DFT results

[r²SCAN] zirconium trialuminide (space group No. 139), unsupported 1.22-nm-thick nanosheet with (101) faces, made, D023, 25 atomic planes, Al on top and bottom, termination cut 0.49 Å over the next Al layer, 300 K, j ∥ [010], decomposed by projection on atom-centred spheres: relative contribution of atomic layer 7 from the top (aluminum) to the ballistic conductance = 1.1 %, relative contribution of atomic layer 8 from the top (aluminum) to the ballistic conductance = 1.5 %, relative contribution of atomic layer 9 from the top (aluminum) to the ballistic conductance = 1.1 %, relative contribution of atomic layer 10 from the top (aluminum) to the ballistic conductance = 1.1 %, relative contribution of atomic layer 11 from the top (aluminum) to the ballistic conductance = 1.0 %, relative contribution of atomic layer 12 from the top (zirconium) to the ballistic conductance = 9.7 %
[r²SCAN] TiSi (space group Pnma), free-standing 1.02 nm diameter [100] nanowire, 36 atoms per repeat, as Ti18Si18, 300 K, current along the wire, by projection on atomic spheres (remark: magnetic here, unlike the bulk, perhaps spuriously; functionals differ widely on its moments): relative contribution of under-coordinated atoms to the ballistic conductance = 74.0 %
[r²SCAN] MoP (space group P-6m2), free-standing 1.13 nm thick (11-20) film, 7 atomic layers, with 5.6 O atoms/nm² adsorbed in an ordered layer on the top face, 300 K, current along [0001], by projection on atomic spheres (remark: magnetic here, unlike the bulk, perhaps spuriously; functionals differ widely on its moments): fraction of the ballistic conductance carried by the adsorbed O atoms = 1.0 %, fraction of the ballistic conductance carried by layer 1 from the top (Mo/P) = 12.3 %, fraction of the ballistic conductance carried by layer 2 from the top (Mo/P) = 14.3 %, fraction of the ballistic conductance carried by layer 3 from the top (Mo/P) = 14.1 %, fraction of the ballistic conductance carried by layer 4 from the top (Mo/P) = 14.6 %, fraction of the ballistic conductance carried by layer 5 from the top (Mo/P) = 12.3 %
[r²SCAN] tantalum phosphide (space group No. 109), unsupported 1.14-nm-thick nanosheet with (001) faces, made, 8 atomic planes, asymmetric termination (top: Ta), plus 9 ordered H adatoms per nm² on top, 300 K, I ∥ in-plane <100> axis of higher conductance, from atomic-sphere weights: relative contribution of atomic layer 6 from the top (phosphorus) to the ballistic conductance = 1.9 %, relative contribution of atomic layer 7 from the top (tantalum) to the ballistic conductance = 12.0 %, relative contribution of atomic layer 8 from the top (phosphorus) to the ballistic conductance = 6.5 %
[r²SCAN] tantalum carbide (space group No. 225), unsupported 0.47-nm-thick nanosheet with (110) faces, made, 3 atomic layers thick, [1-10] transport at 300 K, states projected onto atom-centered spheres (remark: magnetic here, unlike the bulk, perhaps spuriously): fraction of the ballistic conductance carried by layer 1 from the top (Ta/C) = 42.7 %, fraction of the ballistic conductance carried by layer 2 from the top (Ta/C) = 14.6 %